compound & space group & system & experiment & functional & remark & result \\
\hline
Hf2Ni3Cu4(001) & C2/m, No. 12 & slab thickness = 12.0 Å & - & SG4 & - & work function 4.66 eV \\
CaPb2Te3 & Immm & (010) surface, 6.4 Å film & - & DFT-HSE06 & - & ionization potential 4.81 eV \\
Na2TlInS4 & P2/m, No. 10 & Cd dopant on a Tl site (CdTl), site fraction 1/4 & - & WC & - & net spin moment of the cell 0.996 μB; largest spin moment on one atom 0.095 μB \\
LiZnCl3 & Cmc2_1, No. 36 & - & - & r²SCAN+D3(BJ) & - & lattice constant a 3.665 Å; lattice constant b 19.13 Å; lattice constant c 6.089 Å; density 2.780 g/cm³; mean distance to the nearest neighbour 2.290 Å; mean spacing of the layers 9.564 Å \\
YPd2Si(11-20) & P6_3/mmc, No. 194 & slab thickness = 10.6 Å & - & r²SCAN+D3(BJ)-ATM & - & density of states within about 0.2 eV of the Fermi level 0.544 states/eV per atom \\
post-perovskite calcium iridate & - & Sb dopant on an Ir site (SbIr), site fraction 1/6 & - & DFT-r2SCAN & - & lattice constant a 3.162 Å; lattice constant b 9.861 Å; lattice constant c 7.318 Å; mean distance from the doped site to its 6 nearest neighbours 2.006 Å; change in volume per atom 1.344 % \\
MgIn2Ga & I-4m2, No. 119 & - & - & DFT-PBEsol & - & formation energy -0.05 eV/atom \\
Ca3Pt2Ni7 & R-3m & neutral Ni-on-Pt antisite, 36-atom cell & - & DFT-r2SCAN & - & density of states within about 0.4 eV of the Fermi level 0.820 states/eV per atom; spin polarisation near the Fermi level -43.55 %; largest spin moment on one atom 0.580 μB \\
NiTi(100) & Pnma, No. 62 & slab thickness = 10.2 Å & bulk NiTi (phase not stated): band gap = 0 eV (metallic, no gap) & HSEsol & - & computed band gap 0.00 eV \\
PdAuSn6Sb2 & C2, No. 5 & - & - & DFT-HSE06 & doubtful: it includes the strain energy of another functional's geometry & formation energy -0.10 eV/atom \\
TaTiMoPt & I4/mmm, No. 139 & - & - & OFR2 & doubtful: it includes the strain energy of another functional's geometry & energy of mixing from Ti2MoPt and Ta2MoPt in the P4/mmm structure -22.03 meV/atom \\
Li2ZnSiS4(100) & I-4, No. 82 & slab thickness = 13.8 Å & - & r²SCAN+D4 & - & surface energy 0.73 J/m2 \\
Ti2VO4(100) & Fdd2, No. 43 & slab thickness = 4.7 Å & - & DFT-r2SCAN & doubtful & surface energy 1.58 J/m2 \\
Sc3SbSe2 & C2/c, No. 15 & - & - & MACE-MPA-0 (machine-learned potential) & - & formation energy -1.37 eV/atom \\
InGa2Te3 & C2/m & - & - & PET-OMAD-S+D3(BJ) (machine-learned potential) & - & volume 29.0 Å³/atom \\
Mn4As6S3 & R3m, No. 160 & Si dopant on an As site (SiAs) (site 2 of 4), site fraction 1/12 & - & DFT-PBEsol & - & substitution energy 0.11 eV \\